First-principles data

compound	symmetry	system	functional	remark	result	experiment
BaGd<sub>2</sub>O<sub>3</sub> (barium gadolinium oxide)	P-3m1	-	MACE-MPA-0 (machine-learned potential)	not the ground state	elastic constant C44 47.41 GPa; Poisson's ratio (Hill average) 0.259; longitudinal speed of sound in a polycrystal 4.336 km/s; transverse speed of sound in a polycrystal 2.472 km/s; elastic Debye temperature 317.6 K	-
Be2AgGaSe4	I-42m	-	MACE-MPA-0+D3(BJ) (machine-learned potential)	without LO-TO splitting	highest zone-center phonon 484 cm⁻¹	-
Al4C2SSe	I-4	-	TASK	-	calculated smallest direct gap 2.405 eV	-
ScZn<sub>3</sub>InO<sub>6</sub> (scandium zinc indium oxide)	R3m	at 4 GPa	DFT (PBEsol)	without LO-TO splitting	highest zone-center phonon 691 cm⁻¹	-
CsSiS<sub>3</sub>	P-1	ε_[100] = -0.75%, uniaxial	optB88-vdW	-	energy relative to the unstrained cell 0.387 meV/atom; uniaxial stress, positive in tension -0.571 GPa	-
lanthanum ferrite (LaFeO<sub>3</sub>)	Imma	-	DFT (LDA)	-	magnetic moment 0.6 μB per atom	LaFeO3 (orthorhombic perovskite, Pnma): saturation moment per atom 0.0088 μB (single crystal, in a saturating field, weak ferromagnetic moment of canted antiferromagnet, bulk)
In<sub>3</sub>GaSb<sub>4</sub> (indium gallium antimonide)	I-42m	-	DFT (r2SCAN)	-	lattice constant a 6.451 Å; lattice constant c 12.89 Å; density 5.580 g/cm³; mean distance to the nearest neighbour 2.734 Å	-
Ra<sub>3</sub>Sr<sub>3</sub>S<sub>2</sub>O<sub>4</sub>	P-1	-	mBEEF	doubtful: it includes the strain energy of another functional's geometry	formation energy -2.5 eV per atom	-
Pt5Sn	P-62m	-	r2SCAN-L	-	volume 16 Å³ per atom	-
wurtzite CdO	P63mc	started as Cmc21	DFT (PBEsol)	-	energy relative to the wurtzite structure 0.000 meV/atom	-
Fe<sub>2</sub>Zn<sub>2</sub>OSe<sub>3</sub>	C222	cell parameters taken from Fe<sub>2</sub>Zn<sub>2</sub>OTe<sub>3</sub>	HISS	doubtful: it relaxed to a cell whose proportions differ from the given one's by over 8%	largest spin moment on one atom 3.718 μB	-
Ti-In-Bi compound Ti<sub>6</sub>InBi	P-6m2	-	MACE-MPA-0 (machine-learned potential)	-	volume 18 Å³ per atom	-
In<sub>3</sub>Al<sub>4</sub>P<sub>7</sub> (indium aluminum phosphide)	R3m	-	hybrid DFT (HSE06)	-	calculated band gap 2.0 eV	-
Cd<sub>2</sub>Ge<sub>2</sub>P<sub>3</sub>Sb	C2	-	DFT (r2SCAN)	-	lowest optical phonon at the zone centre (negative if imaginary) 54.10 cm⁻¹	-
Zr<sub>3</sub>TeSe<sub>2</sub>	R32	-	DFT (PBEsol)	-	volume 21 Å³ per atom	-
WNbS<sub>3</sub>Te	P3m1	-	r2SCAN+D3(BJ)	without LO-TO splitting	highest zone-center phonon 397 cm⁻¹	-